Calculated properties

When BaFe(SO4)2 (#2) is calculated with r2SCAN+U shifted to the HSE06 gap, the refractive index n (λ → ∞) is 1.67, the clamped-ion dielectric permittivity ε(∞) is 2.79, the real part of the complex refractive index at 589 nm is 1.69, the long-wavelength refractive-index anisotropy is 0.005, the 589 nm birefringence is 0.006 and the Abbe number (νd) is 65.
When La2FeCrO6 (#14) is calculated with r2SCAN+U shifted to the HSE06 gap, the E_onset (direct absorption, α = 1/μm) is 3.32 eV, the calculated absorption onset energy minus bandgap is 0.13 eV, the E_onset (direct absorption, α = 10/μm) is 3.44 eV, the direct-transition absorption coefficient α(589 nm) is 0.00 per μm and the limiting efficiency of a 0.5-micrometre-thick solar cell based on the direct absorption spectrum is 2.2 %.
We ran r2SCAN meta-GGA on Ca3Al2Si2 (#71) and found that its ΔEf is -0.50 eV atom⁻¹.
We ran r2SCAN meta-GGA on CaZn2Ge2 (#139) and found that its ε1 at 633 nm is 11 and its imaginary dielectric function ε2(633 nm) is 27.